Calculated properties

formula, space group, theory, result
Mg₂NiPt₉, P4/mmm, r2SCAN, formation energy -0.45 eV/atom
Ti2Nb2Re2HgBi, Cmcm, r2SCAN, density 11.64 g/cm³; cohesive energy 5.26 eV/atom; states at Fermi level 0.577 per eV per atom